Computed values

formula; symmetry; theory; remark; result
Cd6BeS7; #160; AM05; -; hole conductivity effective mass (directional harmonic mean) 0.407 m0
Pb2CdS3; #63; DFT (r2SCAN); -; hole conductivity effective mass (directional harmonic mean) 0.397 m0
Ag2ZnSiSe3S; #1; hybrid DFT (HSE06); doubtful; hole conductivity effective mass (directional harmonic mean) 0.837 m0
Sc4Se3STe2; #5; DFT-PBEsol; -; "hole conductivity effective mass (directional harmonic mean) 0.222 m0; G_VRH 30.47 GPa; Young's modulus E in the Hill approximation 75.20 GPa; polycrystalline Poisson's ratio ν (Hill average) 0.234; longitudinal wave velocity of the polycrystalline aggregate 4.364 km/s"
CsRb2TaSe4; I-42m; DFT (r2SCAN); -; hole conductivity effective mass (directional harmonic mean) 1.321 m0
Li2BeSi; #216; DFT-PBEsol; -; "hole conductivity effective mass (directional harmonic mean) 0.106 m0; G_VRH 66.24 GPa; Young's modulus E in the Hill approximation 149.3 GPa; C11 134.0 GPa; C12 33.06 GPa"
Ge4STe3; #12; DFT (r2SCAN); doubtful: the gap is so narrow that the bands may be inverted; hole conductivity effective mass (directional harmonic mean) 0.078 m0
CsK3RbF5; #8; DFT (r2SCAN); doubtful; hole conductivity effective mass (directional harmonic mean) 5.534 m0
MgZn4S3Se2; #160; DFT-PBEsol; -; "hole conductivity effective mass (directional harmonic mean) 0.378 m0; G_VRH 27.10 GPa; Young's modulus E in the Hill approximation 71.69 GPa; C11 106.8 GPa; C12 51.16 GPa"
Rb2Ra2S2O; #8; DFT (r2SCAN); doubtful; hole conductivity effective mass (directional harmonic mean) 1.294 m0
LaBr2I; #63; DFT (LDA); doubtful: it relaxed to a cell whose proportions differ from the given one's by over 8%; hole conductivity effective mass (directional harmonic mean) 0.681 m0
Zn2Sn2P3Sb; C2; SG4; -; hole conductivity effective mass (directional harmonic mean) 0.091 m0
lead metaniobate; #12; LDA+U; -; hole conductivity effective mass (directional harmonic mean) 0.677 m0
MgLuNO; #123; LAK; -; hole conductivity effective mass (directional harmonic mean) 0.333 m0
Sr2BiInS5; Cmc21; SG4; -; hole conductivity effective mass (directional harmonic mean) 0.659 m0
Sc4GaN5; #166; r²SCAN+D3(BJ); -; hole conductivity effective mass (directional harmonic mean) 0.656 m0
LaHfTaO6; #102; DFT-PBEsol; -; hole conductivity effective mass (directional harmonic mean) 4.816 m0
Li2TaNbO6; #1; DFT (r2SCAN); doubtful; hole conductivity effective mass (directional harmonic mean) 1.673 m0
Li2Lu2STe3; #5; hybrid DFT (HSE06); doubtful; hole conductivity effective mass (directional harmonic mean) 1.649 m0
KCd2AlS4; I-42m; AK13; doubtful; hole conductivity effective mass (directional harmonic mean) 1.274 m0
Ga4AlP3As2; R3m; AM05; -; hole conductivity effective mass (directional harmonic mean) 0.172 m0
Cu2ZnHfS4; #121; DFT-PBEsol; doubtful; hole conductivity effective mass (directional harmonic mean) 1.676 m0
CaNbVO6; Cm; DFT (r2SCAN); doubtful; hole conductivity effective mass (directional harmonic mean) 4.235 m0
CuGaSTe; I212121; DFT (LDA); -; hole conductivity effective mass (directional harmonic mean) 0.168 m0